Computed values

Formula & Space group & System & Theory & Remark & Result \\
\hline
Al6P2AsSb3 & P3m1 & Sn substituting for Sb (site 1 of 3), 1 in 12 & DFT-HSE06 & doubtful: it includes the strain energy of another functional's geometry & substitution energy 1.27 eV \\
MoTiSi3C5 & P3m1, No. 156 & substitutional niobium on the titanium site, sublattice concentration 1/4 & DFT (LDA) & - & density of states within about 0.4 eV of the Fermi level 0.364 states/eV per atom \\
intermetallic TaSn2(11-20) surface & P6222, No. 180 & film 3.6 angstroms in thickness & DFT-HSE06 & doubtful: it includes the strain energy of another functional's geometry & surface energy 1.06 J/m2 \\
L12 Cu3Au & - & substitutional germanium on the gold site, sublattice concentration 1/8 & r2SCAN+D3(BJ) & - & substitution energy 0.32 eV \\